First-principles data

gold tin bromide (Au2SnBr8) (#12) | hybrid DFT (HSE06) | calculated band gap: 1.09 eV
Sb3S4I (P21/m) | r²SCAN+rVV10 | density: 4.72 g/cm³ | energy above competing phases: 17 meV/atom | cohesive energy: 3.09 eV/atom
lithium manganese chromium oxide (LiMnCrO4) (#26) | r²SCAN+U | largest atomic moment: 2.66 μB | magnetisation: 0.00 T | lead of parallel spins over the best other order: -9 meV per magnetic atom
CsLa2CuSe6 (C2/c), compare: mixture | DFT (PBEsol) | volume in PBEsol: 28.78 Å³ per atom | formation energy in PBEsol: -1.298 eV per atom
Eu2Mn2S3I2 (#164) | DFT (PBE) | volume: 27.3 Å³ per atom
potassium technetium iodide (K2TcI6) (#225) | r²SCANh | band gap by r2SCANh: 1.65 eV | excess of the least direct gap over the band gap by r2SCANh: 0.00 eV
AcCuNb2O7 (Amm2) | hybrid DFT (HSE06) | calculated least direct gap: 1.02 eV
intermetallic Rb2Tl2In (#139) | hybrid DFT (HSE06) | calculated band gap: 0.00 eV